DFT results

orthorhombic SbAs3 (Pmm2) by DFT-r2SCAN => E_f 0.1 eV atom⁻¹
β-TiFeH (Pmma) by DFT-r2SCAN => E_f -0.3 eV atom⁻¹